rhombohedral SrPbSe2 (R-3m)
functional: DFT-PBEsol
remark: without LO-TO splitting
maximum zone-center phonon frequency (no LO-TO splitting): 146 cm⁻¹

cubic Ca3AlO (Pm-3m), -0.5% uniaxial strain along [110]
functional: MACE-MPA-0 (machine-learned potential)
remark: without LO-TO splitting
maximum zone-center phonon frequency (no LO-TO splitting): 263 cm⁻¹

tetragonal Au2ZnGeTe4 (I-42m)
functional: MACE-MPA-0 (machine-learned potential)
remark: without LO-TO splitting
maximum zone-center phonon frequency (no LO-TO splitting): 170 cm⁻¹

Mg2ScCu3 (P4/mmm)
functional: HSE12
remark: without LO-TO splitting
maximum zone-center phonon frequency (no LO-TO splitting): 263 cm⁻¹

tetragonal BeCdGe2As4 (I-42m), on the lattice of BeZnGe2As4
functional: PET-OMat-S (machine-learned potential)
remark: without LO-TO splitting
maximum zone-center phonon frequency (no LO-TO splitting): 546 cm⁻¹

Hf2ZrTi3N6 (C2/m), -0.8% uniaxial strain along [100]
functional: DFT-PBEsol
remark: without LO-TO splitting
maximum zone-center phonon frequency (no LO-TO splitting): 561 cm⁻¹

tetragonal YAsTe (P4/nmm)
functional: PET-OMat-S (machine-learned potential)
remark: without LO-TO splitting
maximum zone-center phonon frequency (no LO-TO splitting): 177 cm⁻¹

rhombohedral Ca3Sc4O9 (R-3)
functional: DFT (r2SCAN)
remark: without LO-TO splitting
maximum zone-center phonon frequency (no LO-TO splitting): 780 cm⁻¹